First-principles data

trigonal NaLiOsCl6 [P-31c, no. 163], recoil-free γ-ray resonance absorption by osmium-189 by r²SCAN → osmium isomer shift δ_IS (rel. to Ir-189 source) 1.03 mm/s
monoclinic Ce2Ni5B4 [C2/m, no. 12] by r²SCAN → Ce 5d orbital occupancy per atom 2.3, normalized first moment of the occupied Ce 5d projected density of states about E_F -3.02 eV, Ce 4f orbital occupancy per atom 1.1, normalized first moment of the occupied Ce 4f projected density of states about E_F -0.79 eV, Ni 3d orbital occupancy per atom 8.7, normalized first moment of the occupied Ni 3d projected density of states about E_F -2.38 eV